With hybrid DFT (HSE06), we obtain for chalcopyrite ZnSnP2 a computed direct gap Eg,dir of 1.708 eV. As measured, ZnSnP2 (I-42d) has a band gap of 1.45 eV (chalcopyrite).

Calculations on cubic TiRuAl2 (space group #216) with GLLB-SC yield a computed direct gap Eg,dir of 0.962 eV.

Calculations on monoclinic Na2Cu2ZrO4 (space group #12) with DFT-PBEsol yield a computed direct gap Eg,dir of 2.281 eV.

With GW (G0W0 from HSE06), we obtain for trigonal CsZnBiF6 (space group #149) (-1.5% biaxial strain in the (10-10) plane) a computed direct gap Eg,dir of 8.170 eV.

With HSE06+D3(BJ), we obtain for monoclinic AsFCl2 (space group #8) (at 3 GPa) a computed direct gap Eg,dir of 4.738 eV.

Calculations on rhombohedral CdZn2S3 (space group #160) with hybrid DFT (HSE06) yield a computed direct gap Eg,dir of 2.745 eV.

Calculations on orthorhombic CsMgAgTe2 (space group #67) with HSEsol yield a computed direct gap Eg,dir of 3.120 eV.

With DFT (LDA), we obtain for CdZn4Se4Te (space group Cm) a computed direct gap Eg,dir of 0.674 eV.

With WC, we obtain for orthorhombic LaAuOS (space group #67) a computed direct gap Eg,dir of 1.124 eV.

Calculations on Sn2Ge2SSe3 (space group Pm) (+3% biaxial strain in the (001) plane, other dimensions held) with r2SCANh+SOC yield a computed direct gap Eg,dir of 1.687 eV.

With hybrid DFT (HSE06), we obtain for α-MgH2 (space group P42/mnm) (at 3 GPa) a computed direct gap Eg,dir of 6.030 eV.

With mTASK, we obtain for orthorhombic Ti4Pt4Sn3Si (space group #25) a computed direct gap Eg,dir of 1.245 eV.

With PBE0-1/3, we obtain for orthorhombic BiSbO3 (space group #33) a computed direct gap Eg,dir of 4.689 eV.

With PBE0, we obtain for Li2ClI (space group I-42d) (-1.5% biaxial strain in the (001) plane) a computed direct gap Eg,dir of 6.253 eV.

Calculations on BaSrCa2Sb2O (space group I4mm) with PBEsol0 yield a computed direct gap Eg,dir of 1.813 eV, an isotropic shear modulus μ (Hill approximation) of 31.56 GPa, a VRH Young's modulus of 77.26 GPa, an elastic stiffness constant C11 of 94.92 GPa, an elastic stiffness constant C12 of 34.16 GPa and an elastic stiffness constant C13 of 24.40 GPa.

Calculations on trigonal BaIrRhO6 (space group #149) (+1% uniaxial strain along [0001], other dimensions held) with HISS+SOC (remark: doubtful) yield a computed direct gap Eg,dir of 0.520 eV.